Calculated properties

formula & space group & functional & remark & result \\
\hline
Rh$_3$Pt$_5$ & I4/mmm, tetragonal & revPBE & doubtful: it includes the strain energy of another functional's geometry & energy of mixing from Rh and Pt in the Fm-3m structure -13.18 meV/atom \\
ZrHf$_5$N$_6$ & P2/m, monoclinic & PBEsol & - & density of states within about 0.4 eV of the Fermi level 0.293 states/eV per atom \\